Calculated properties

Formula; Space group; System; Functional; Remark; Ionization potential [eV]
trigonal Ga₂NP; P3m1; (11-20) surface, thickness t = 3.5 Å; r2SCAN meta-GGA; -; 5.71
rhombohedral ordered AlSe₀.₅S₀.₅; R3m; freestanding sheet, layer count 2; DFT-LDA; doubtful; 5.73